Simulation summary

compound  system  functional  remark  result
bare (111) face of Pt  one impact of a neutral 14.3 eV Xe atom, incident at 45° from the normal, on a line that passes 0.94 Å from Pt at the top and 1.90 Å from Pt at the top, slab at 0 K, depths below the host's highest atom, negative above it  r²SCAN molecular dynamics  one trajectory, not a mean  kinetic energy of the slab (at 307.9 fs) 2.24 eV
bare Si(100)-p(2×2) surface with asymmetric dimers  one impact of a neutral 15 eV Ar atom, incident along the normal, aimed at a point 0.1 Å from the highest Si atom, on a line that passes 0.10 Å from Si at the top and 1.82 Å from Si 1.4 Å below the top, slab at 0 K, depths below the host's highest atom, negative above it  r²SCAN molecular dynamics  one trajectory, not a mean  kinetic energy of the slab (at 1.3 fs) 0.00 eV; kinetic energy of the slab (at 8.9 fs) 0.00 eV; kinetic energy of the slab (at 16.7 fs) 0.03 eV; kinetic energy of the slab (at 24.9 fs) 0.43 eV; kinetic energy of the slab (at 32.5 fs) 3.82 eV; kinetic energy of the slab (at 36.9 fs) 7.74 eV
bare W(100)  one impact of a neutral 15 eV He atom, incident along the normal, on a line that passes 0.55 Å from W at the top and 1.49 Å from W 1.5 Å below the top, slab at 0 K, depths below the host's highest atom, negative above it  r²SCAN molecular dynamics  one trajectory, not a mean  kinetic energy of the slab (at 0.5 fs) 0.00 eV; kinetic energy of the slab (at 2.9 fs) 0.00 eV; kinetic energy of the slab (at 5.3 fs) 0.00 eV; kinetic energy of the slab (at 7.8 fs) 0.00 eV; kinetic energy of the slab (at 11 fs) 0.26 eV; kinetic energy of the slab (at 11.5 fs) 0.39 eV